1. adsorbate-free Au(111) surface, ordered monolayer of the phosphonic acid C11H26NO3P (R-PO(OH)2 → RPO3H* + ½ H2, R = 11-aminoundecyl), areal density 3.43 nm⁻², 1-molecule supercell: rev-vdW-DF2 (remark: without the herringbone reconstruction) number of tail bonds in the gauche conformation 0 per cell, mean number of surface anchoring bonds 2 per molecule, mean d(O_mol–Au_surf) 2.29 Å
2. adsorbate-free Ni(111) surface, ordered monolayer of the alkyne C14H26 (R-C≡CH → RCC* + ½ H2, R = dodecyl), areal density 5.5 nm⁻², 2-molecule supercell: rev-vdW-DF2 number of tail bonds in the gauche conformation 0 per cell, mean number of surface anchoring bonds 5.5 per molecule, mean d(C_mol–Ni_surf) 1.96 Å
3. adsorbate-free Rh(111) surface, ordered monolayer of the thiol C11H22S (R-SH → RS* + ½ H2, R = undec-10-enyl), areal density 4.02 nm⁻², 1-molecule supercell: rev-vdW-DF2 number of tail bonds in the gauche conformation 0 per cell, mean number of surface anchoring bonds 3 per molecule, mean d(S_mol–Rh_surf) 2.51 Å
4. bare TiN(100) surface, ordered monolayer of the phosphonic acid C11H26NO3P (R-PO(OH)2 → RPO3H* + ½ H2, R = 11-aminoundecyl), areal density 4.48 nm⁻², 2-molecule supercell: rev-vdW-DF2 number of tail bonds in the gauche conformation 0 per cell, mean number of surface anchoring bonds 2 per molecule, mean d(O_mol–Ti_surf) 2.07 Å
5. adsorbate-free Ir(111) surface, ordered monolayer of the phosphonic acid C12H27O3P (R-PO(OH)2 → RPO3* + H2, R = dodecyl), areal density 5.24 nm⁻², 1-molecule supercell: rev-vdW-DF2 number of tail bonds in the gauche conformation 0 per cell, mean number of surface anchoring bonds 3 per molecule, mean d(O_mol–Ir_surf) 2.06 Å
6. adsorbate-free Ti(0001) surface, ordered monolayer of the amine C18H39N (R-NH2 → RNH2*, R = octadecyl), areal density 5.39 nm⁻², 2-molecule supercell: rev-vdW-DF2 (remark: r2SCAN+rVV10's magnetism here may be an artefact; without spin, though the layer may be magnetic) number of tail bonds in the gauche conformation 0 per cell, mean number of surface anchoring bonds 1 per molecule, mean d(N_mol–Ti_surf) 2.25 Å
7. bare Ta(110), ordered monolayer of the phosphonic acid C11H25O3P (R-PO(OH)2 → RPO3H* + ½ H2, R = undecyl), 5.21 molecules per nm², 2 per cell: rev-vdW-DF2 number of tail bonds in the gauche conformation 0 per cell, mean number of surface anchoring bonds 3 per molecule, mean d(O_mol–Ta_surf) 2.27 Å
8. bare AlN(10-10) surface, ordered monolayer of the carboxylic acid C13H23F3O2 (R-COOH → RCOO* + H*, R = 12,12,12-trifluorododecyl, H* on a surface anion), areal density 3.24 nm⁻², 1-molecule supercell: rev-vdW-DF2 number of tail bonds in the gauche conformation 0 per cell, mean number of surface anchoring bonds 2 per molecule, mean d(O_mol–Al_surf) 1.89 Å
9. bare rutile TiO2(110), ordered monolayer of the carboxylic acid C9H18O2 (R-COOH → RCOO* + H*, R = octyl, H* on a surface anion), 2.61 molecules per nm², 1 per cell: rev-vdW-DF2 (remark: sensitive to the slab's thickness) number of tail bonds in the gauche conformation 0 per cell, mean number of surface anchoring bonds 2 per molecule, mean d(O_mol–Ti_surf) 2.08 Å
10. clean rutile SnO2 (110) surface, ordered monolayer of the carboxylic acid C12H22O2 (R-COOH → RCOO* + H*, R = undec-10-enyl, H* on a surface anion), areal density 4.66 nm⁻², 2-molecule supercell: rev-vdW-DF2 (remark: sensitive to the slab's thickness; not every molecule is bonded to the surface; protons moved, so the layer isn't quite the equation's product) number of tail bonds in the gauche conformation 0 per cell, mean number of surface anchoring bonds 1 per molecule, mean d(O_mol–Sn_surf) 2.17 Å
11. bare Pt(111), ordered monolayer of the carboxylic acid C13H26O2 (R-COOH → RCOO* + ½ H2, R = dodecyl), 5 molecules per nm², 1 per cell: rev-vdW-DF2 number of tail bonds in the gauche conformation 0 per cell, mean number of surface anchoring bonds 2 per molecule, mean d(O_mol–Pt_surf) 2.12 Å
12. adsorbate-free Pd(111) surface, ordered monolayer of the amine C12H27N (R-NH2 → RNH2*, R = dodecyl), areal density 4.36 nm⁻², 2-molecule supercell: rev-vdW-DF2 (remark: r2SCAN+rVV10's magnetism here may be an artefact) number of tail bonds in the gauche conformation 0 per cell, mean number of surface anchoring bonds 1 per molecule, mean d(N_mol–Pd_surf) 2.20 Å
13. bare TiC(100) surface, ordered monolayer of the carboxylic acid C9H18O2 (R-COOH → RCOO* + ½ H2, R = octyl), areal density 4.29 nm⁻², 2-molecule supercell: rev-vdW-DF2 number of tail bonds in the gauche conformation 0 per cell, mean number of surface anchoring bonds 2 per molecule, mean d(O_mol–Ti_surf) 2.06 Å
14. clean rutile GeO2 (110) surface, ordered monolayer of the amine C4H11N (R-NH2 → RNH2*, R = butyl), areal density 2.8 nm⁻², 1-molecule supercell: rev-vdW-DF2 (remark: sensitive to the slab's thickness) number of tail bonds in the gauche conformation 0 per cell, mean number of surface anchoring bonds 1 per molecule, length of the bond between the molecule's nitrogen atom and the surface germanium atom 2.08 Å
15. bare NiAl(110) surface, ordered monolayer of the phosphonic acid C12H24F3O3P (R-PO(OH)2 → RPO3H* + ½ H2, R = 12,12,12-trifluorododecyl), areal density 2.89 nm⁻², 1-molecule supercell: rev-vdW-DF2 number of tail bonds in the gauche conformation 0 per cell, mean number of surface anchoring bonds 2 per molecule, mean d(O_mol–Al_surf) 1.89 Å
16. adsorbate-free Al(111) surface, ordered monolayer of the phosphonic acid C18H39O3P (R-PO(OH)2 → RPO3H* + ½ H2, R = octadecyl), areal density 3.63 nm⁻², 1-molecule supercell: rev-vdW-DF2 number of tail bonds in the gauche conformation 0 per cell, mean number of surface anchoring bonds 2 per molecule, mean d(O_mol–Al_surf) 1.95 Å
17. β-Si3N4(0001) substrate with 6.0 OH sites/nm² and 6.0 NH sites/nm², ordered monolayer of the aminosilane C10H16F9NSi (O-H* + R-SiMe2(NMe2) → O-SiMe2R* + HNMe2, R = 1H,1H,2H,2H-perfluorohexyl), areal density 2 nm⁻², 1-molecule supercell: rev-vdW-DF2 number of tail bonds in the gauche conformation 0 per cell, mean number of surface anchoring bonds 1 per molecule, length of the bond between the molecule's silicon atom and the surface oxygen atom 1.68 Å
18. OH-terminated α-Al2O3(0001) with a bridging OH density of 15.3 nm⁻², ordered monolayer of the silanetriol C11H24O3Si (O-H* + R-Si(OH)3 → O-Si(OH)2R* + H2O, R = undec-10-enyl), areal density 5.11 nm⁻², 1-molecule supercell: rev-vdW-DF2 (remark: the silanes aren't cross-linked) number of tail bonds in the gauche conformation 0 per cell, mean number of surface anchoring bonds 1 per molecule, length of the bond between the molecule's silicon atom and the surface oxygen atom 1.66 Å
19. bare GaN(10-10) surface, ordered monolayer of the carboxylic acid C19H38O2 (R-COOH → RCOO* + H*, R = octadecyl, H* on a surface anion), areal density 2.43 nm⁻², 2-molecule supercell: rev-vdW-DF2 number of tail bonds in the gauche conformation 0 per cell, mean number of surface anchoring bonds 2 per molecule, mean d(O_mol–Ga_surf) 2.00 Å
20. fully OH-capped 4H-SiC(0001) surface, one OH per topmost Si, ordered monolayer of the silanetriol C6H7F9O3Si (O-H* + R-Si(OH)3 → O-Si(OH)2R* + H2O, R = 1H,1H,2H,2H-perfluorohexyl), areal density 3.05 nm⁻², 1-molecule supercell: rev-vdW-DF2 (remark: on the hexagonally stacked one of this polytype's two terraces; the silanes aren't cross-linked) number of tail bonds in the gauche conformation 0 per cell, mean number of surface anchoring bonds 1 per molecule, length of the bond between the molecule's silicon atom and the surface oxygen atom 1.62 Å
21. bare tetragonal SrTiO3(001), SrO-ended, ordered monolayer of the phosphonic acid C12H27O3P (R-PO(OH)2 → RPO3H* + H*, R = dodecyl, H* on a surface anion), 4.95 molecules per nm², 3 per cell: rev-vdW-DF2 number of tail bonds in the gauche conformation 0 per cell, mean number of surface anchoring bonds 4 per molecule, mean d(O_mol–Sr_surf) 2.74 Å
22. bare Cu(110), ordered monolayer of the thiol C18H38S (R-SH → RS* + ½ H2, R = octadecyl), 5.58 molecules per nm², 1 per cell: rev-vdW-DF2 (remark: without the metal adatoms that real thiolates bind) number of tail bonds in the gauche conformation 0 per cell, mean number of surface anchoring bonds 2 per molecule, mean d(S_mol–Cu_surf) 2.29 Å
23. bare RuAl(110) surface, ordered monolayer of the thiol C18H38S (R-SH → RS* + ½ H2, R = octadecyl), areal density 3.99 nm⁻², 1-molecule supercell: rev-vdW-DF2 (remark: r2SCAN+rVV10's magnetism here may be an artefact) number of tail bonds in the gauche conformation 0 per cell, mean number of surface anchoring bonds 2 per molecule, mean d(S_mol–Ru_surf) 2.33 Å
24. adsorbate-free Nb(110) surface, ordered monolayer of the carboxylic acid C9H18O2 (R-COOH → RCOO* + ½ H2, R = octyl), areal density 3.72 nm⁻², 2-molecule supercell: rev-vdW-DF2 (remark: a carboxylate has bent over, and binds through its carbon too) number of tail bonds in the gauche conformation 0 per cell, mean number of surface anchoring bonds 8 per molecule, mean d(O_mol–Nb_surf) 2.22 Å, mean d(C_mol–Nb_surf) 2.50 Å